DFT results

Ba1 Se4 Y2 (space group #62)
functional: r2SCAN+rVV10
static permittivity: 14.2

ScSeCl (space group Pmmn)
functional: r2SCAN+D4
static permittivity: 13.6